Formula; Space group; System; Theory; Result
Cs2Ag; P21/m; spin-orbit: if heavy; anisotropic Eliashberg theory in r2SCAN; T_c (anisotropic Eliashberg, r2SCAN, any SOC correction included) 0.0 K
orthorhombic cadmium zinc oxide CdZnO2; Pmn21; (110) facet; r²SCAN; surface formation energy 0.87 J m-2
zinc-blende magnesium telluride; -; -; DD-r2SCANH with spin-orbit coupling; DD-r2SCANH minimum direct gap minus fundamental gap 0.00 eV
cubic TlK2AsTe3; P213; (210) facet; r2SCAN+rVV10; surface formation energy 0.31 J m-2
tetragonal Mg18LuLiSe16S4; P4/m; -; r2SCAN with independent particles and G0W0's gap, at 589 nm; "optical birefringence at λ = 589 nm (provided ħω is below the direct bandgap) 0.007; n at 589 nm (for ħω < direct E_g) 2.35"
orthorhombic cobalt aluminum boride CoAlB4; Cmmm; -; r²SCAN; "shear modulus μ 65 GPa; E 177 GPa"
monoclinic AlLiSi7As2; C2/m; -; r²SCAN; bulk modulus 66 GPa
orthorhombic scandium tantalum sulfide Sc3TaS7; Cccm; -; a learned potential, Reuss's bound at 300 K, on a structure that the potential relaxed and DFT didn't; bulk modulus in the Reuss approximation at 300 K computed with a machine-learned force field 36.2 GPa
rhombohedral copper gallium oxide Cu2GaO4; R-3m; -; r²SCAN; "largest local moment 0.70 Bohr magnetons; saturation magnetisation μ_0M_s 0.00 T; magnitude of the spin polarisation of the Fermi-level density of states 0.00 %; min(E_non-FM) − E_FM -14 meV per magnetic atom"
rhombohedral lithium cyanate (LiOCN); R3m; -; r²SCAN; net magnetization 0.00 μB/atom
rhombohedral ZrSc2NaO2N2; R-3m; -; r2SCAN+rVV10; bulk modulus 158 GPa
rhombohedral hafnium tantalum carbide Hf5Ta7C8; R3m; -; r²SCAN; "shear modulus μ 176 GPa; E 427 GPa"
tetragonal BeSiSb2; I-42d; temperature: 300; r2SCAN+rVV10; "maximum directional lattice thermal conductivity at 300 K from the Boltzmann transport equation with r2SCAN 82.01 W/m-K; isotope-pure κ_ph at T = 300 K, averaged over directions (BTE, r2SCAN) 89.57 W/m-K; relative weight of four-phonon processes in the scattering of heat-conducting phonons at 300 K (r2SCAN Boltzmann transport) 18.4 %; mean free path above which phonons carry half of the heat at 300 K (Boltzmann transport, r²SCAN) 308.6 nm; phononic thermal conductivity κ_ph parallel to the crystallographic a axis at 300 K from the BTE at the r2SCAN level 82.01 W/m-K; lattice thermal conductivity along the b axis at 300 K (BTE, r2SCAN) 82.01 W/m-K"
tetragonal rubidium tin oxide Rb2Sn2O3; P42/nnm; -; r²SCAN; bulk modulus 29 GPa
orthorhombic Nb-Mo-In-Sn compound Nb5MoInSn; Pmm2; -; r²SCAN; "density ρ 9.02 g/cm^3; formation energy with respect to competing phases 56 meV per atom; cohesive energy of the solid 5.55 eV atom⁻¹; N(E_F) 1.17 per eV per atom"
trigonal titanium tantalum sulfide Ti2TaS6; P-31m; -; r²SCAN; bulk modulus 33 GPa
rhombohedral hafnium zirconium nitride Hf2ZrN4; R-3m; (0001) facet; r²SCAN; surface formation energy 0.94 J m-2
hexagonal scandium aluminum oxide Sc4AlO3; P63/mmc; -; r²SCAN; net magnetization 0.00 μB/atom
monoclinic CuAgGeSe3; Cc; -; r²SCAN; net magnetization 0.00 μB/atom
hexagonal gallium hafnium molybdenum oxide GaHfMo3O8; P63mc; -; r2SCAN+U; "largest local moment 1.61 Bohr magnetons; saturation magnetisation μ_0M_s 0.00 T"
orthorhombic Lu-Sc-Pt compound LuSc2Pt3; Cmmm; -; r²SCAN; net magnetization 0.00 μB/atom
Ga2Si2O7; C2/m; -; r²SCAN; V/N 10.4 Å³ per atom
rhombohedral NaSbTeSe; R3m; -; r2SCAN+rVV10; "density ρ 5.19 g/cm^3; formation energy with respect to competing phases 15 meV per atom; cohesive energy of the solid 2.90 eV atom⁻¹"
monoclinic Ga12ZnAs2Te13; Cm; -; r2SCAN+rVV10; "shear modulus μ 21 GPa; E 52 GPa"